DFT results

* AuPdZn$_2$ (Fm$\bar{3}$m), (110)-oriented surface, slab thickness = 8.8 Å: PBE calculated band gap 0.00 eV
* orthorhombic GeS (Pnma): HSE06 calculated band gap 1.96 eV [experiment: band gap 1.6 eV]
* ordered WNbSe$_{1.5}$S$_{0.5}$Te$_2$ (P3m1): r2SCAN+rVV10+SOC calculated band gap 0.00 eV
* MnNiAl (P6$_3$/mmc), (11$\bar{2}$0)-oriented surface, slab thickness = 4.1 Å: PBE calculated band gap 0.00 eV